{"compound": "NiPd5In4", "space_group": "C2/m", "method": "r2SCAN+rVV10", "remark": "doubtful", "DOS within ~0.2 eV of E_F [states/eV per atom]": 0.388}
{"compound": "Rb3CrTe4", "space_group": "I-43m", "system": "-1% biaxial strain in the (001) plane", "method": "r2SCAN meta-GGA", "DOS within ~0.2 eV of E_F [states/eV per atom]": 0.636, "spin polarisation of the electronic states near the Fermi level [%]": 98.19, "maximum site-projected spin moment [Bohr magnetons]": 2.392, "elastic strain energy [meV atom⁻¹]": 0.647, "average in-plane normal stress (+ tensile, − compressive) [GPa]": -0.267}
{"compound": "Ni2SnSb", "space_group": "P-6m2", "system": "+1.5% (11-20) biaxial strain", "method": "LAK", "DOS within ~0.2 eV of E_F [states/eV per atom]": 0.520, "avg. Fermi velocity v_F [10⁵ m/s]": 6.240, "elastic strain energy [meV atom⁻¹]": 4.452, "average in-plane normal stress (+ tensile, − compressive) [GPa]": 2.325}
{"compound": "Sn2Pb3Si3", "space_group": "Amm2", "method": "AM05", "DOS within ~0.2 eV of E_F [states/eV per atom]": 0.143}
{"compound": "Fe2Ni3Cu", "space_group": "P4/mmm", "system": "-1.5% (110) biaxial strain", "method": "r2SCAN meta-GGA", "DOS within ~0.2 eV of E_F [states/eV per atom]": 0.618, "spin polarisation of the electronic states near the Fermi level [%]": -57.39, "maximum site-projected spin moment [Bohr magnetons]": 2.856}
{"compound": "Ti2GeAs3", "space_group": "P-4m2", "method": "SG4", "DOS within ~0.2 eV of E_F [states/eV per atom]": 0.342}
{"compound": "ScNiAl2", "space_group": "Cmcm", "method": "DFT-LDA", "DOS within ~0.2 eV of E_F [states/eV per atom]": 0.447}
{"compound": "ScHf2N3", "space_group": "P-3m1", "method": "AM05", "DOS within ~0.2 eV of E_F [states/eV per atom]": 0.252}
{"compound": "Zr6RuO", "space_group": "P-1", "method": "r2SCAN meta-GGA", "DOS within ~0.2 eV of E_F [states/eV per atom]": 0.532}
{"compound": "BaMg2Au2", "space_group": "I4/mmm", "system": "+1.5% uniaxial deformation along [001], cell otherwise fixed", "method": "DFT-LDA", "DOS within ~0.2 eV of E_F [states/eV per atom]": 0.459, "elastic strain energy [meV atom⁻¹]": 1.524, "uniaxial stress (tension positive) [GPa]": 1.359}
{"compound": "YZnAl", "space_group": "P63/mmc", "system": "-1.2% biaxial strain in the (0001) plane", "method": "vdW-DF-cx", "remark": "doubtful: the average over energy may be far from the value at the Fermi level itself, and can even change the other way", "DOS within ~0.2 eV of E_F [states/eV per atom]": 0.572}
{"compound": "ordered Ta0.5Nb1.5PdSi2", "space_group": "Cm", "method": "r2SCAN+rVV10", "DOS within ~0.2 eV of E_F [states/eV per atom]": 0.287}
{"compound": "Ba4PtAu", "space_group": "C2/m", "method": "r2SCAN+rVV10", "DOS within ~0.2 eV of E_F [states/eV per atom]": 0.694}
{"compound": "W2Ir3Co3", "space_group": "P-6m2", "method": "mTASK", "DOS within ~0.2 eV of E_F [states/eV per atom]": 0.430, "spin polarisation of the electronic states near the Fermi level [%]": -25.46, "maximum site-projected spin moment [Bohr magnetons]": 1.756}
{"compound": "Ta3VC4", "space_group": "Pm-3m", "system": "+1.6% uniaxial deformation along [001], cell otherwise fixed", "method": "DFT-LDA", "DOS within ~0.2 eV of E_F [states/eV per atom]": 0.461}
{"compound": "Ti4GeC2P", "space_group": "P-6m2", "method": "LAK", "DOS within ~0.2 eV of E_F [states/eV per atom]": 0.368}
{"compound": "Sc4AgMg2In", "space_group": "R-3m", "method": "DFT (PBEsol)", "DOS within ~0.2 eV of E_F [states/eV per atom]": 0.976}
{"compound": "Co3Ni2AgIn2", "space_group": "R3m", "method": "r2SCAN meta-GGA", "DOS within ~0.2 eV of E_F [states/eV per atom]": 0.738, "spin polarisation of the electronic states near the Fermi level [%]": -60.07, "maximum site-projected spin moment [Bohr magnetons]": 1.841}
{"compound": "Cr3Si-type Mo3Pt", "system": "P = 20 GPa", "method": "LDA (VWN)", "DOS within ~0.2 eV of E_F [states/eV per atom]": 0.944}
{"compound": "LuPd3B", "space_group": "Pm-3m", "method": "PBEsol+SOC", "DOS within ~0.2 eV of E_F [states/eV per atom]": 0.549}
{"compound": "CaLiGa3", "space_group": "I-4m2", "system": "uniaxial strain ε = -4.5% along [100]", "method": "HSE06 hybrid DFT", "DOS within ~0.2 eV of E_F [states/eV per atom]": 0.285, "elastic strain energy [meV atom⁻¹]": 5.120, "uniaxial stress (tension positive) [GPa]": -1.856}
{"compound": "Ti2Co3Zn", "space_group": "R-3m", "method": "DFT (PBEsol)", "DOS within ~0.2 eV of E_F [states/eV per atom]": 1.328, "polycrystalline shear modulus in the Voigt-Reuss-Hill approximation [GPa]": 91.41, "E_Hill [GPa]": 237.9, "elastic constant C11 [GPa]": 338.9, "elastic constant C12 [GPa]": 120.6, "elastic constant C13 [GPa]": 135.4}
{"compound": "V2Pt3", "space_group": "Immm", "system": "P = 4.5 GPa", "method": "BEEF-vdW", "DOS within ~0.2 eV of E_F [states/eV per atom]": 0.880}
{"compound": "Mn3Fe3PtPd", "space_group": "P4mm", "system": "constrained to the Mn3Fe3PtNi lattice", "method": "DFT (PBEsol)", "DOS within ~0.2 eV of E_F [states/eV per atom]": 1.198, "spin polarisation of the electronic states near the Fermi level [%]": -5.55, "maximum site-projected spin moment [Bohr magnetons]": 2.015}